First-principles data

crystal & space group & theory & remark & result & experiment \\
\hline
I41md NbP(001) on P3121 GeO2(01-11), fit 2 & - & r2SCAN+rVV10 & - & minimum interfacial distance 2.13 Å & - \\
Ti$_2$AlC(0001) (P6$_3$/mmc) on top of ZnV$_2$O$_6$(10-1) (C2/m) & - & r2SCAN+rVV10 & this method failed a lab check: work of separation & work of separation W$_{sep}$ 5.50 J/m² & - \\
PdS$_2$(001) (Pbca) on top of BaTiO$_3$(100) (Amm2) & - & r2SCAN+rVV10 & - & work of separation W$_{sep}$ 0.752 J/m²; minimum interfacial distance 2.68 Å; interface dipole potential -0.612 eV & - \\
Ba$_2$ZnN$_2$(110) (I4/mmm) on top of Al$_2$O$_3$(01-12) (R-3c) & - & r2SCAN+rVV10 & - & work of separation W$_{sep}$ 1.03 J/m²; minimum interfacial distance 1.91 Å; interface dipole potential -2.16 eV & - \\
Hf$_3$Si$_2$(110) (P4/mbm) on top of ZrO$_2$(101) (P4$_2$/nmc), lattice match 3 & - & r2SCAN+rVV10 & - & minimum interfacial distance 1.98 Å; interface dipole potential 0.647 eV & - \\
Mg$_3$Sb$_2$(0001) (P-3m1) on top of Al$_2$O$_3$(01-12) (R-3c), lattice match 3 & - & r2SCAN+rVV10 & - & work of separation W$_{sep}$ 1.13 J/m²; minimum interfacial distance 2.03 Å; interface dipole potential 0.241 eV & - \\
Al(110) (Fm-3m)/BaTiO$_3$(11-20) (R3m) interface & - & r2SCAN+rVV10 with HSE06 band edges & this method failed a lab check: a barrier's change between two metals on one substrate & electron injection barrier 0.216 eV; hole injection barrier 3.45 eV & - \\
CuBr(110) (F-43m)/GaAs(110) (F-43m) interface & - & r2SCAN+rVV10 with HSE06 band edges & - & hole barrier from CuBr into GaAs -0.602 eV; electron barrier from GaAs into CuBr 0.279 eV & the interface of GaAs with CuBr: valence band offset = 0.85 eV (in size, photoemission), conduction band offset = 0.74 eV (CuBr's edge is the higher, photoemission) \\
Rh(111) on top of YF$_3$(001) (β-YF3 structure) & - & r2SCAN+rVV10 with HSE06 band edges & - & electron injection barrier 4.69 eV & - \\
CoAl$_2$O$_4$(110) (Fd-3m)/Cu$_3$VSe$_4$(110) (P-43m) interface & - & r2SCAN+rVV10 with HSE06 band edges & - & hole barrier from CoAl$_2$O$_4$ into Cu$_3$VSe$_4$ -0.792 eV; electron barrier from Cu$_3$VSe$_4$ into CoAl$_2$O$_4$ 2.60 eV & - \\
KCaAl$_2$F$_9$ & C222$_1$, no. 20 & r²SCAN & - & ΔE$_f$ -3.86 eV/atom & - \\
HfO$_2$(001) (P4$_2$/nmc) on top of AlGaAs$_2$(001) (P-4m2) [zincblende (100)] & - & r2SCAN+rVV10 & - & work of separation W$_{sep}$ 0.518 J/m²; minimum interfacial distance 1.96 Å; interface dipole potential -0.520 eV & - \\
In0.9375Ga0.0625As0.6875Sb0.3125/AlSb on GaSb(001) & - & HSE06 + SOC & a layer has next to no gap & electron barrier from In$_{0.9375}$Ga$_{0.0625}$As$_{0.6875}$Sb$_{0.3125}$ into AlSb 1.30 eV; hole barrier from In$_{0.9375}$Ga$_{0.0625}$As$_{0.6875}$Sb$_{0.3125}$ into AlSb 0.135 eV; theoretical band gap of In$_{0.9375}$Ga$_{0.0625}$As$_{0.6875}$Sb$_{0.3125}$ 0.0250 eV; theoretical band gap of AlSb 1.46 eV & - \\
Pd(111) (Fm-3m) on top of HgCdO$_2$(11-1) (C2/m), lattice match 2 & - & r2SCAN+rVV10 & this method failed a lab check: work of separation & work of separation W$_{sep}$ 1.55 J/m² & - \\
Ba$_3$P$_2$O$_8$(0001) (R-3m)/LaAlO$_3$(0001) (R-3c) interface & - & r2SCAN+rVV10 with HSE06 band edges & - & hole barrier from Ba$_3$P$_2$O$_8$ into LaAlO$_3$ 0.199 eV; electron barrier from LaAlO$_3$ into Ba$_3$P$_2$O$_8$ 2.01 eV & - \\
Au(111) (Fm-3m)/MgTe(10-10) (P6$_3$mc) interface & - & r2SCAN+rVV10 with HSE06 band edges & this method failed a lab check: a barrier's change between two metals on one substrate & electron injection barrier 1.72 eV; hole injection barrier 1.39 eV & - \\
P-42m AgIn5Se8(001) on Fd-3m Ge(110), fit 2 & - & r2SCAN+rVV10 & - & work of separation W$_{sep}$ 0.802 J/m²; minimum interfacial distance 2.39 Å; interface dipole potential 0.948 eV & - \\
VN(100) (Fm-3m) on top of SrMg$_2$Sb$_2$(0001) (P-3m1) & - & r2SCAN+rVV10 & - & minimum interfacial distance 2.16 Å; interface dipole potential 0.146 eV & - \\
F-43m GaSb(100) on P4/nmm Bi2OS2(001) & - & r2SCAN+rVV10 & - & work of separation W$_{sep}$ 0.412 J/m²; minimum interfacial distance 2.51 Å; interface dipole potential 0.345 eV & - \\
Ag(100) (Fm-3m) on top of K$_3$OI(100) (Pm-3m) & - & r2SCAN+rVV10 & - & minimum interfacial distance 2.28 Å; interface dipole potential 2.71 eV & - \\
P63/mmc WB2(0001) on Pmc21 InGaN2(100) [wurtzite (11-20)] & - & r2SCAN+rVV10 & this method failed a lab check: work of separation & work of separation W$_{sep}$ 3.74 J/m² & - \\
SnTe(110) (Fm-3m) on top of CaSnO$_3$(10-14) (R-3) & - & r2SCAN+rVV10 & - & work of separation W$_{sep}$ 0.673 J/m²; minimum interfacial distance 2.10 Å; interface dipole potential 0.0206 eV & - \\
NiSi$_2$(110) (Fm-3m)/GeTe(100) (Fm-3m) interface & - & r2SCAN+rVV10 with HSE06 band edges & this method failed a lab check: a barrier's change between two metals on one substrate & electron injection barrier 0.490 eV; hole injection barrier -0.209 eV & - \\
a-ZrO$_2$–Tc$_3$W interface & - & r2SCAN with HSE06 band edges & a learned potential made the glass; doubtful & hole injection barrier 3.69 eV & - \\